Calculated properties

PbZrO3 in Amm2 by r²SCAN → mean Bader charge on lead atoms 1.38 e, mean Bader charge on zirconium atoms 2.66 e, mean Bader charge on oxygen atoms -1.35 e
thallium europium chloride Tl2EuCl8 in P2/c, #13 by r²SCAN+rVV10 → mean Bader charge on thallium atoms 1.33 e, mean Bader charge on europium atoms 1.77 e, mean Bader charge on chlorine atoms -0.55 e
Sc2NiRh5B2 in P4/mbm by r²SCAN → mean Bader charge on scandium atoms 1.64 e, mean Bader charge on nickel atoms 0.09 e, mean Bader charge on rhodium atoms -0.63 e, mean Bader charge on boron atoms -0.12 e
lanthanum zinc germanide La4Zn7Ge6 in C2/m, #12 by r²SCAN → mean Bader charge on lanthanum atoms 1.41 e, mean Bader charge on zinc atoms 0.07 e, mean Bader charge on germanium atoms -1.02 e